Simulation summary

Within HSE, the O_N–V_B center in c-BN (charge -1, spin 1/2, about Cs symmetry, nucleus: N with 3 B at 1.47 to 1.49 Å, 2.74 Å from the atom with the most spin, mean of 2 alike) is found to have a ¹⁴N HFC principal value Aii (lowest in magnitude) of 6.69 MHz, a nitrogen-14 hyperfine interaction tensor eigenvalue with the middle absolute value of 6.75 MHz, a principal ¹⁴N hyperfine coupling constant of largest magnitude of 22.4 MHz and a core spin-polarisation contribution to the ¹⁴N Fermi contact term of -4.91 MHz.
Within HSE, the Be_Ga–Zn_Ga center in wurtzite GaN (charge -1, spin 1/2, about C1 symmetry, nucleus: N with 1 Be at 1.81 Å, 2 Ga at 1.95 to 1.96 Å and 1 Zn at 2.30 Å, with the most spin) is found to have a ¹⁴N HFC principal value Aii (lowest in magnitude) of -9.98 MHz, a nitrogen-14 hyperfine interaction tensor eigenvalue with the middle absolute value of -10.4 MHz, a principal ¹⁴N hyperfine coupling constant of largest magnitude of 85.8 MHz and a core spin-polarisation contribution to the ¹⁴N Fermi contact term of -32.6 MHz.
The Y_Al–Zn_Al center in 2H-AlN (charge 0, spin 1/2, about Cs symmetry, nucleus: N with 4 Al at 1.85 to 1.91 Å, 2.85 Å from the atom with the most spin, mean of 2 alike) was studied in HSE, where its ¹⁴N HFC principal value Aii (lowest in magnitude) equals -0.65 MHz, its nitrogen-14 hyperfine interaction tensor eigenvalue with the middle absolute value equals -0.65 MHz, its principal ¹⁴N hyperfine coupling constant of largest magnitude equals 3.71 MHz and its core spin-polarisation contribution to the ¹⁴N Fermi contact term equals -1.30 MHz.
The N_O–Y_Al center in alpha-Al2O3 (charge 0, spin 1/2, about C1 symmetry, nucleus: N with 3 Al at 1.88 to 1.99 Å and 1 Y at 2.31 Å, part of the defect and with the most spin) was studied in HSE, where its ¹⁴N HFC principal value Aii (lowest in magnitude) equals -17.1 MHz, its nitrogen-14 hyperfine interaction tensor eigenvalue with the middle absolute value equals -17.3 MHz, its principal ¹⁴N hyperfine coupling constant of largest magnitude equals 98.8 MHz and its core spin-polarisation contribution to the ¹⁴N Fermi contact term equals -38.0 MHz.
The B_Si–Si_N center in beta-Si3N4 (charge +1, spin 1/2, on the N site with 3 Si at a mean 1.73 Å, about C1 symmetry, nucleus: N with 1 B at 1.51 Å and 2 Si at 1.74 to 1.75 Å, 2.78 Å from the atom with the most spin) was studied in HSE, where its ¹⁴N HFC principal value Aii (lowest in magnitude) equals 20.6 MHz, its nitrogen-14 hyperfine interaction tensor eigenvalue with the middle absolute value equals 21.0 MHz, its principal ¹⁴N hyperfine coupling constant of largest magnitude equals 39.8 MHz and its core spin-polarisation contribution to the ¹⁴N Fermi contact term equals -5.95 MHz.